formula	space group	method	result
hexagonal Ho1 K3 O7 Si2	P6_3/mcm	PBE0	crystallographic density Dx 3.73 g/cm3; E_hull (compound itself excluded from the hull) -60 meV per atom
tetragonal Al1 Mg1 Sn1	I4/mmm	r²SCAN	crystallographic density Dx 4.28 g/cm3; E_hull (compound itself excluded from the hull) 163 meV per atom; cohesive energy 2.82 eV per atom; N(EF) 0.36 per eV per atom
orthorhombic Cr2 O8 Se1 Sn1	Cmmm	r2SCAN+U	crystallographic density Dx 5.79 g/cm3; E_hull (compound itself excluded from the hull) 101 meV per atom
rhombohedral Hf4 K1 S8	R-3m	r²SCAN	crystallographic density Dx 4.67 g/cm3; E_hull (compound itself excluded from the hull) -21 meV per atom; cohesive energy 5.67 eV per atom; N(EF) 0.33 per eV per atom